Simulation summary

Y4GeAs2Se (space group P2/m) | r²SCAN | colour CIELAB (L*): 66 | colour CIELAB (a*): 0.00 | colour CIELAB (b*): 1 | colour CIELAB (C*): 1
YScMg14 (space group P4/mmm) | r²SCAN | colour CIELAB (L*): 89 | colour CIELAB (a*): 2 | colour CIELAB (b*): 3 | colour CIELAB (C*): 4
Y4Ru3Au (space group P4/mmm) | r²SCAN | colour CIELAB (L*): 75 | colour CIELAB (a*): 6 | colour CIELAB (b*): 6 | colour CIELAB (C*): 8
Mg2CuIn (space group Amm2) | r²SCAN | colour CIELAB (L*): 89 | colour CIELAB (a*): 2 | colour CIELAB (b*): -2 | colour CIELAB (C*): 3
Ca3Ag2 (space group Immm) | r²SCAN | colour CIELAB (L*): 89 | colour CIELAB (a*): 1 | colour CIELAB (b*): 6 | colour CIELAB (C*): 6
MoCuP2 (space group P63/mmc) | r²SCAN | colour CIELAB (L*): 75 | colour CIELAB (a*): -3 | colour CIELAB (b*): 1 | colour CIELAB (C*): 3
YPtGeSi (space group Cmcm) | r²SCAN | colour CIELAB (L*): 75 | colour CIELAB (a*): 0.00 | colour CIELAB (b*): 2 | colour CIELAB (C*): 2
Ba2Au3Ga6 (space group P-62m) | r²SCAN | colour CIELAB (L*): 79 | colour CIELAB (a*): 3 | colour CIELAB (b*): 4 | colour CIELAB (C*): 5